Computed values

Task: estimate the RPBE at r2SCAN's lattice result for O on Si's site in diamond cubic Si (Fd-3m) (charge 0, C2v symmetry, local vibrational mode: the highest of 2, an asymmetric Si-O-Si stretch).
Answer: ω_harm (64-site cell, 1 k-point) 773 cm^-1

Task: estimate the rev-vdW-DF2 result for an ordered monolayer of the phosphonic acid C8H19O3P (R-PO(OH)2 → RPO3* + H2, R = octyl) on (0001) face of bare ruthenium (grafting density 3.17 molecules/nm², 1 per simulation cell) (remark: this kind of calculation missed its lab check; such changes were mostly too negative).
Answer: WF shift vs. uncoated substrate -0.99 eV

Task: estimate the optB88-vdW//rev-vdW-DF2 result for the decomposition of surface-bound NCCN to 2 surface-bound CN fragments on the Rh(111) facet (remark: the same calculation in rev-vdW-DF2 missed its lab check).
Answer: activation energy (Ea) relative to the adsorbed reactant state 0.78 eV

Task: estimate the ωB97M-V//ωB97X-D3(BJ) result for the gas-phase dissociation AcOtBu⁻ (in loosely held pieces) → (CH3)3COC(O)CH2⁻ + H (parent molecule: tert-butyl acetate) (remark: not checked against measurements; the ion is at best metastable).
Answer: 0 K dissociation energy 2.30 eV